Computed values

## Be₄Na₁₀Si₄O₁₇ (P-43m, #215)
r²SCAN results
average electron effective mass: 0.49 mₑ

## Zn₂Sr₃O₄Cl₂ (I4/mmm, #139)
r²SCAN results
average electron effective mass: 0.53 mₑ

## Sc₂K₂TeS₆ (C2/m, #12)
r2SCAN+rVV10 results
average electron effective mass: 3.70 mₑ

## lutetium oxyselenide (P6₃/mmc, #194)
r²SCAN results
average electron effective mass: 0.46 mₑ

## Ca₂TlCs₃Cl₉ (P-3m1, #164)
r2SCAN+rVV10 results
average electron effective mass: 8.40 mₑ

## CaNa₂Ge (Pmmn, #59)
r²SCAN results
average electron effective mass: 0.12 mₑ

## Nb₂AcRb₃O₈ (P-3m1, #164)
r²SCAN results
average electron effective mass: 0.53 mₑ

## pseudowollastonite-type barium metagermanate
r²SCAN results
average electron effective mass: 0.47 mₑ

## C₁₃H₁₀ClNO₂ (P-1, #2)
r2SCAN+rVV10 results
average electron effective mass: 5.70 mₑ

## thallium tetrachloroaurate (C2/c, #15)
r2SCAN+rVV10 results
average electron effective mass: 3.80 mₑ

## marcasite-type OsAs₂
r²SCAN results
average electron effective mass: 0.77 mₑ

## ZnNa₂S₂ (Ibam, #72)
r²SCAN results
average electron effective mass: 0.28 mₑ

## RbTl2TiBr6 (P-1)
r2SCAN+U+rVV10 results
average electron effective mass: 4.30 mₑ

## Hg₂BaO₂Cl₂ (P4/mbm, #127)
r²SCAN results
average electron effective mass: 0.41 mₑ

## MnPbSr₂Cl₈ (P2/m, #10)
r2SCAN+U+rVV10 results
average electron effective mass: 1.40 mₑ

## CaMnF6 (Fm-3m)
r2SCAN+U results
average electron effective mass: 3.80 mₑ